cubic ZrN (Fm3̄m, cubic), Cd diffusing by the vacancy mechanism, at a N lattice site with a paired N vacancy, rich limits bounded by the pure elements or by spontaneously forming vacancies, no competing compounds included / RPBE on r2SCAN geometries (remark: the same calculation in r2SCAN missed its lab check; diffusion in real samples may be far faster) / activation energy of diffusion with equilibrium vacancies (Zr-rich): 2.94 eV / activation energy of diffusion with equilibrium vacancies (N-rich): 4.91 eV
hexagonal AlV₂C (P6₃/mmc, hexagonal), W diffusing by the vacancy mechanism, replacing aluminum, with an aluminum-site vacancy as its partner / DFT (r2SCAN) (remark: this method missed its lab check; diffusion in real samples may be far faster) / activation energy of diffusion with equilibrium vacancies (against bulk Al): 4.50 eV
orthorhombic ZrSi₂ (Cmcm, orthorhombic), Sn diffusing by the vacancy mechanism, replacing Si, paired with a vacancy on the Si sublattice, axis lengths c < a < b, element-rich limits from the pure elements or spontaneous vacancy formation, ignoring other compounds / PBEsol on r2SCAN geometries (remark: the same calculation in r2SCAN missed its lab check; diffusion in real samples may be far faster) / activation energy of diffusion with equilibrium vacancies (Zr-rich): 0.94 eV / activation energy of diffusion with equilibrium vacancies (Si-rich): 2.08 eV
WC (P-6m2), Pt migration by the vacancy mechanism, on W's site, paired with a vacancy of W, rich limits set by the pure elements or spontaneous vacancies, ignoring other compounds / RPBE on r2SCAN geometries (remark: the same calculation in r2SCAN missed its lab check; diffusion in real samples may be far faster) / activation energy of diffusion with equilibrium vacancies (W-rich): 9.12 eV / activation energy of diffusion with equilibrium vacancies (C-rich): 8.72 eV